Computed values

| crystal | symmetry | method | formation energy [eV per atom] |
|---|---|---|---|
| AuPO<sub>2</sub> | R-3m | MACE-MPA-0 (machine-learned potential) | -0.45 |
| RhCo | P-3m1 | DFT-PBE | 0.07 |